{"formula": "B19 RhMo", "case": "(001) facet, 4.8-Å-thick slab", "xc": "HSE06", "work function φ [eV]": 5.1}
{"formula": "In5NP2Sb2", "sg": "R3m", "case": "(11-20) surface, 6.3 Å film", "xc": "PBEsol", "remark": "doubtful: the cells may differ in a second way, such as a distortion that only some of them made, so their differences needn't come from the stated change", "ionization potential (IP) [eV]": 4.9}
{"formula": "AlB2-type ZrB2", "sg": "P6/mmm", "case": "(10-11) surface, 12.9 Å film", "xc": "MS-B86bl", "calculated bandgap [eV]": 0.0}
{"formula": "Al2Pt8Rh", "sg": "C2/m, monoclinic", "case": "(001) facet, 5.9-Å-thick slab", "xc": "r²SCAN+SOC", "density of states within about 0.2 eV of the Fermi energy [states/eV per atom]": 0.886}